DFT results

Within r2SCAN meta-GGA, Mg3NiRh2Zn3 (space group P-62m) is found to have an ε_2 at 0.5 eV excluding the intraband (Drude) term of 88, an ε_2 at 0.75 eV excluding the intraband (Drude) term of 48, an ε_2 at 1 eV excluding the intraband (Drude) term of 34, an ε_2 at 1.25 eV excluding the intraband (Drude) term of 25, an ε_2 at 1.5 eV excluding the intraband (Drude) term of 22 and an ε_2 at 2 eV excluding the intraband (Drude) term of 15.

orthorhombic ordered Ta0.25Nb0.75Mo (space group Pmmm) was studied in r2SCAN meta-GGA, where its ε_2 at 0.5 eV excluding the intraband (Drude) term equals 52, its ε_2 at 0.75 eV excluding the intraband (Drude) term equals 33, its ε_2 at 1 eV excluding the intraband (Drude) term equals 28, its ε_2 at 1.25 eV excluding the intraband (Drude) term equals 28, its ε_2 at 1.5 eV excluding the intraband (Drude) term equals 25 and its ε_2 at 2 eV excluding the intraband (Drude) term equals 18.

tetragonal Ca2MgAg4Zn3 (space group P-4m2) was studied in r2SCAN meta-GGA, where its ε_2 at 0.5 eV excluding the intraband (Drude) term equals 96, its ε_2 at 0.75 eV excluding the intraband (Drude) term equals 48, its ε_2 at 1 eV excluding the intraband (Drude) term equals 33, its ε_2 at 1.25 eV excluding the intraband (Drude) term equals 26, its ε_2 at 1.5 eV excluding the intraband (Drude) term equals 14 and its ε_2 at 2 eV excluding the intraband (Drude) term equals 7.4.

Pd3Zn2 (space group P4/mmm) was studied in r2SCAN meta-GGA, where its ε_2 at 3 eV excluding the intraband (Drude) term equals 10 and its ε_2 at 5 eV excluding the intraband (Drude) term equals 5.8.

1T-LiVS2 was studied in r2SCAN meta-GGA, where its ε_2 at 3 eV excluding the intraband (Drude) term equals 6.4 and its ε_2 at 5 eV excluding the intraband (Drude) term equals 7.8.

Within r2SCAN meta-GGA, Sc6Ru5Au (space group Immm) is found to have an ε_2 at 3 eV excluding the intraband (Drude) term of 13 and an ε_2 at 5 eV excluding the intraband (Drude) term of 12.

Within r2SCAN meta-GGA, tetragonal Pd4Pt5Zn (space group P4/mmm) is found to have an ε_2 at 3 eV excluding the intraband (Drude) term of 10 and an ε_2 at 5 eV excluding the intraband (Drude) term of 4.4.

Within r2SCAN+rVV10, monoclinic Th2IrI2 (space group C2/m) is found to have an ε_2 at 0.5 eV excluding the intraband (Drude) term of 14, an ε_2 at 0.75 eV excluding the intraband (Drude) term of 17, an ε_2 at 1 eV excluding the intraband (Drude) term of 9.4, an ε_2 at 1.25 eV excluding the intraband (Drude) term of 3.6, an ε_2 at 1.5 eV excluding the intraband (Drude) term of 4.9 and an ε_2 at 2 eV excluding the intraband (Drude) term of 4.4.

Within r2SCAN meta-GGA, tetragonal LaZrGe (space group I4/mmm) is found to have an ε_2 at 0.5 eV excluding the intraband (Drude) term of 29, an ε_2 at 0.75 eV excluding the intraband (Drude) term of 22, an ε_2 at 1 eV excluding the intraband (Drude) term of 20, an ε_2 at 1.25 eV excluding the intraband (Drude) term of 21, an ε_2 at 1.5 eV excluding the intraband (Drude) term of 20 and an ε_2 at 2 eV excluding the intraband (Drude) term of 16.

Within r2SCAN meta-GGA, rhombohedral BaIrAl2 (space group R-3m) is found to have an ε_2 at 0.5 eV excluding the intraband (Drude) term of 12, an ε_2 at 0.75 eV excluding the intraband (Drude) term of 14, an ε_2 at 1 eV excluding the intraband (Drude) term of 12, an ε_2 at 1.25 eV excluding the intraband (Drude) term of 20, an ε_2 at 1.5 eV excluding the intraband (Drude) term of 13 and an ε_2 at 2 eV excluding the intraband (Drude) term of 10.

Within r2SCAN meta-GGA, LaMgFeAl2 (space group P4/mmm) is found to have an ε_2 at 0.5 eV excluding the intraband (Drude) term of 18, an ε_2 at 0.75 eV excluding the intraband (Drude) term of 14, an ε_2 at 1 eV excluding the intraband (Drude) term of 25, an ε_2 at 1.25 eV excluding the intraband (Drude) term of 22, an ε_2 at 1.5 eV excluding the intraband (Drude) term of 18 and an ε_2 at 2 eV excluding the intraband (Drude) term of 17.

tetragonal Ta2Te (space group P4/nmm) was studied in r2SCAN+rVV10, where its ε_2 at 0.5 eV excluding the intraband (Drude) term equals 49, its ε_2 at 0.75 eV excluding the intraband (Drude) term equals 32, its ε_2 at 1 eV excluding the intraband (Drude) term equals 33, its ε_2 at 1.25 eV excluding the intraband (Drude) term equals 24, its ε_2 at 1.5 eV excluding the intraband (Drude) term equals 22 and its ε_2 at 2 eV excluding the intraband (Drude) term equals 24.

Within r2SCAN meta-GGA, tetragonal Y2AuAl8 (space group P4/mmm) is found to have an ε_2 at 0.5 eV excluding the intraband (Drude) term of 44, an ε_2 at 0.75 eV excluding the intraband (Drude) term of 38, an ε_2 at 1 eV excluding the intraband (Drude) term of 26, an ε_2 at 1.25 eV excluding the intraband (Drude) term of 25, an ε_2 at 1.5 eV excluding the intraband (Drude) term of 24 and an ε_2 at 2 eV excluding the intraband (Drude) term of 23.

Within r2SCAN meta-GGA, Nb3WMo (space group C2/m) is found to have an ε_2 at 3 eV excluding the intraband (Drude) term of 20 and an ε_2 at 5 eV excluding the intraband (Drude) term of 24.

Within r2SCAN meta-GGA, cubic LaNiSi (space group P2_13) is found to have an ε_2 at 3 eV excluding the intraband (Drude) term of 11 and an ε_2 at 5 eV excluding the intraband (Drude) term of 8.4.

Within r2SCAN meta-GGA, orthorhombic La3NiGa8Al2 (space group Pmmm) is found to have an ε_2 at 3 eV excluding the intraband (Drude) term of 19 and an ε_2 at 5 eV excluding the intraband (Drude) term of 8.3.

Within r2SCAN meta-GGA, Pd2IrTe2 (space group Ibam) is found to have an ε_2 at 3 eV excluding the intraband (Drude) term of 12 and an ε_2 at 5 eV excluding the intraband (Drude) term of 7.2.

Within r2SCAN meta-GGA, hexagonal RhCu3Ga3 (space group P6_3/m) is found to have an ε_2 at 3 eV excluding the intraband (Drude) term of 16 and an ε_2 at 5 eV excluding the intraband (Drude) term of 9.3.

Ba2Pd4ZnSn3 (space group P-4m2) was studied in r2SCAN meta-GGA, where its ε_2 at 0.5 eV excluding the intraband (Drude) term equals 73, its ε_2 at 0.75 eV excluding the intraband (Drude) term equals 48, its ε_2 at 1 eV excluding the intraband (Drude) term equals 31, its ε_2 at 1.25 eV excluding the intraband (Drude) term equals 21, its ε_2 at 1.5 eV excluding the intraband (Drude) term equals 17 and its ε_2 at 2 eV excluding the intraband (Drude) term equals 12.

Within r2SCAN meta-GGA, Y3AlSi3 (space group Cmcm) is found to have an ε_2 at 3 eV excluding the intraband (Drude) term of 15 and an ε_2 at 5 eV excluding the intraband (Drude) term of 9.9.

hexagonal AuIn6Ge2 (space group P-62m) was studied in r2SCAN meta-GGA, where its ε_2 at 3 eV excluding the intraband (Drude) term equals 10 and its ε_2 at 5 eV excluding the intraband (Drude) term equals 2.5.

orthorhombic Y4Ni3Ag (space group Pmm2) was studied in r2SCAN meta-GGA, where its ε_2 at 3 eV excluding the intraband (Drude) term equals 11 and its ε_2 at 5 eV excluding the intraband (Drude) term equals 4.8.

Within r2SCAN meta-GGA, ScMg3 (space group P63/mmc) is found to have an ε_2 at 0.5 eV excluding the intraband (Drude) term of 67, an ε_2 at 0.75 eV excluding the intraband (Drude) term of 50, an ε_2 at 1 eV excluding the intraband (Drude) term of 31, an ε_2 at 1.25 eV excluding the intraband (Drude) term of 26, an ε_2 at 1.5 eV excluding the intraband (Drude) term of 26 and an ε_2 at 2 eV excluding the intraband (Drude) term of 14.

Within r2SCAN meta-GGA, AgTiS2 (space group R-3m) is found to have an ε_2 at 0.5 eV excluding the intraband (Drude) term of 4.8, an ε_2 at 0.75 eV excluding the intraband (Drude) term of 6.4, an ε_2 at 1 eV excluding the intraband (Drude) term of 7.0, an ε_2 at 1.25 eV excluding the intraband (Drude) term of 10, an ε_2 at 1.5 eV excluding the intraband (Drude) term of 8.9 and an ε_2 at 2 eV excluding the intraband (Drude) term of 6.8.

cubic Ca2MgSn (space group Fm-3m) was studied in r2SCAN meta-GGA, where its ε_2 at 0.5 eV excluding the intraband (Drude) term equals 40, its ε_2 at 0.75 eV excluding the intraband (Drude) term equals 31, its ε_2 at 1 eV excluding the intraband (Drude) term equals 33, its ε_2 at 1.25 eV excluding the intraband (Drude) term equals 33, its ε_2 at 1.5 eV excluding the intraband (Drude) term equals 14 and its ε_2 at 2 eV excluding the intraband (Drude) term equals 17.

Within r2SCAN meta-GGA, tetragonal Ga5Sn4 (space group I4/mmm) is found to have an ε_2 at 0.5 eV excluding the intraband (Drude) term of 87, an ε_2 at 0.75 eV excluding the intraband (Drude) term of 66, an ε_2 at 1 eV excluding the intraband (Drude) term of 47, an ε_2 at 1.25 eV excluding the intraband (Drude) term of 39, an ε_2 at 1.5 eV excluding the intraband (Drude) term of 38 and an ε_2 at 2 eV excluding the intraband (Drude) term of 24.

Within r2SCAN meta-GGA, monoclinic Cu2Ag3Zn7 (space group P2/m) is found to have an ε_2 at 3 eV excluding the intraband (Drude) term of 10 and an ε_2 at 5 eV excluding the intraband (Drude) term of 3.3.

hexagonal Ba2In6Sn3 (space group P-62m) was studied in r2SCAN meta-GGA, where its ε_2 at 3 eV excluding the intraband (Drude) term equals 13 and its ε_2 at 5 eV excluding the intraband (Drude) term equals 3.1.

U3Si (space group Pm-3m) was studied in r2SCAN meta-GGA, where its ε_2 at 3 eV excluding the intraband (Drude) term equals 23 and its ε_2 at 5 eV excluding the intraband (Drude) term equals 11.

tetragonal Zr4CuAu (space group P4/mmm) was studied in r2SCAN meta-GGA, where its ε_2 at 0.5 eV excluding the intraband (Drude) term equals 66, its ε_2 at 0.75 eV excluding the intraband (Drude) term equals 57, its ε_2 at 1 eV excluding the intraband (Drude) term equals 33, its ε_2 at 1.25 eV excluding the intraband (Drude) term equals 30, its ε_2 at 1.5 eV excluding the intraband (Drude) term equals 31 and its ε_2 at 2 eV excluding the intraband (Drude) term equals 23.

cubic La6Sn2CO (space group Fm-3m) was studied in r2SCAN meta-GGA, where its ε_2 at 3 eV excluding the intraband (Drude) term equals 12 and its ε_2 at 5 eV excluding the intraband (Drude) term equals 8.7.

Within r2SCAN meta-GGA, tetragonal NbNi5Zn2 (space group I4/mmm) is found to have an ε_2 at 0.5 eV excluding the intraband (Drude) term of 54, an ε_2 at 0.75 eV excluding the intraband (Drude) term of 28, an ε_2 at 1 eV excluding the intraband (Drude) term of 36, an ε_2 at 1.25 eV excluding the intraband (Drude) term of 42, an ε_2 at 1.5 eV excluding the intraband (Drude) term of 40 and an ε_2 at 2 eV excluding the intraband (Drude) term of 44.